DFT results

We ran r2SCAN+rVV10 on HfO2:Ti (Pca2₁, Ti on 6.25% of cation sites) ((111) film at -2% biaxial strain, one quasi-random Hf30Ti2O64 cell, uniform polarization reversal with the polar and spacer layers swapping roles) and found that its mean travel of the anions relative to the cations is 0.602 Å and its effective charge of an anion over its travel is -1.96 e.